Q: What does vdW-DF2 give for Cs$_3$HO$_4$S in P$\bar{4}$3m, #215?
A: The computed min. direct gap is 3.140 eV.

Task: estimate the GW (G0W0@r2SCAN) result for Cd$_2$Te$_3$Zn in Cmc2$_1$, #36.
Answer: computed min. direct gap 1.788 eV

Task: estimate the HSEsol result for CdS$_3$Zn$_2$ in P31m, #157.
Answer: computed min. direct gap 2.664 eV

Q: What does HISS give for Al$_3$BN$_3$P in P3m1, #156?
A: The computed min. direct gap is 3.145 eV.

Task: estimate the BEEF-vdW result for double perovskite La$_2$NaO$_6$Ta ([010], [100] shear strain component = +1.5%).
Answer: computed min. direct gap 3.974 eV

Task: estimate the HSE06+D3(BJ) result for 2H-Se$_2$W (under biaxial strain of +2.25% in the (0001) plane, other dimensions fixed).
Answer: computed min. direct gap 1.652 eV
Experimentally, unstrained Se2W (2H, P63/mmc) has a smallest direct gap of 1.73 eV.

Task: estimate the HSE06 hybrid DFT result for SSe$_2$Sr$_3$ in P$\bar{3}$m1, #164 (uniaxial [1$\bar{1}$00] strain of +1%, laterally clamped).
Answer: computed min. direct gap 3.728 eV, energy difference ΔE with respect to the unstrained lattice 0.770 meV atom⁻¹ and σ (uniaxial, tension positive) 0.824 GPa

Task: estimate the GW (G0W0@HSE06) result for Cl$_3$InK in R3, #146 ((0001) in-plane biaxial strain of +1%).
Answer: computed min. direct gap 4.946 eV

Task: estimate the SG4 result for Cl$_6$CsInK$_2$ in R3, #146 ((0001) in-plane biaxial strain of +2%).
Answer: computed min. direct gap 3.949 eV

Q: What does HISS give for SnGe2Si2 in R3m?
A: The computed min. direct gap is 0.865 eV.

Task: estimate the DFT-LDA result for MgO in R3m, #160 (in the ZnO lattice).
Answer: computed min. direct gap 3.616 eV
In experiments on unstrained MgO (rock-salt, Fm-3m), the band gap is 7.8 eV (approximate).

Q: What does r2SCAN+rVV10 give for Ga$_2$H$_6$Sr in R3m, #160 (in the RaGa$_2$H$_6$ lattice)?
A: The computed min. direct gap is 2.412 eV.